When orthorhombic aluminum indium gallium telluride (Al2InGaTe4) (I222) is calculated with PET-OMAD-S (machine-learned potential) (remark: doubtful: the cell and its end members may not have kept one structure), the alloy formation enthalpy from the I-42m parent compounds In3GaTe4 and Al3GaTe4 is -41.19 meV/atom.